[r2SCAN+rVV10] ZrTi2Co2Si3 [Cmcm]: density of states within about 0.4 eV of the Fermi level = 0.726 states/eV per atom
[DFT (r2SCAN)] chalcopyrite-type BeSiP2: bulk modulus = 100 GPa
[rev-vdW-DF2] TiNb2WC2 [Pm], neutral titanium self-interstitial, 24-atom cell: density of states within about 0.4 eV of the Fermi level = 0.503 states/eV per atom
[DFT (r2SCAN)] CaRuB [P4/nmm], neutral Ru vacancy, 24-atom cell: density of states within about 0.4 eV of the Fermi level = 0.527 states/eV per atom